Within PBE0, RaAg2SiS4 in I222, no. 23 is found to have a calculated band gap of 2.76 eV.
Within HSE06, IrSn in P21/c, no. 14 is found to have a calculated band gap of 0.00 eV.